First-principles data

r2SCAN predicts that KCuF6 (space group C2/m) has an enthalpy of formation of -1.62 eV/atom.
r2SCAN gives LiCaAlH6 (space group P-31c, no. 163) a principal EFG component V_zz at the Li site of 0.016 ×10²¹ V/m², an asymmetry parameter of the electric field gradient at Li of 0.00, a Li NQCC (absolute value) of 0.015 MHz, a highest ν_NQR(Li) of 0.008 MHz, a principal EFG component V_zz at the Ca site of -0.74 ×10²¹ V/m² and an asymmetry parameter of the electric field gradient at Ca of 0.00.
HSE06 predicts that FrK2At3 (space group P-3m1, no. 164) has a computed E_gap of 3.77 eV.
r2SCAN gives Eu3O4Br (space group Cmcm) a 11 component of the elastic stiffness tensor in Voigt notation of 148 GPa, a 12 component of the elastic stiffness tensor in Voigt notation of 64.8 GPa, a 13 component of the elastic stiffness tensor in Voigt notation of 58.5 GPa, a 22 component of the elastic stiffness tensor in Voigt notation of 167 GPa, a 23 component of the elastic stiffness tensor in Voigt notation of 71.2 GPa and a 33 component of the elastic stiffness tensor in Voigt notation of 178 GPa.
r2SCAN predicts that Ti5Re4Ga (space group P4/mmm, no. 123) has a DOS at E_F with SOC of 0.58 per eV per atom.
r2SCAN predicts that NbSiSb (space group P4/nmm, no. 129) has an ε_2^inter(0.5 eV) of 13, an ε_2^inter(0.75 eV) of 14, an ε_2^inter(1 eV) of 15, an ε_2^inter(1.25 eV) of 13, an ε_2^inter(1.5 eV) of 13 and an ε_2^inter(2 eV) of 16.
r2SCAN+rVV10 predicts that TlSnBr5 (space group C2/c) has a distance between the nearest tin and bromine atoms of 2.56 angstrom and a distance between the nearest thallium and bromine atoms of 3.30 angstrom.
r2SCAN gives Ti2S3 (space group P-31c, no. 163) a position of the reflectivity dip of 650 nm and a reflectance R(λ_dip) of 28 %.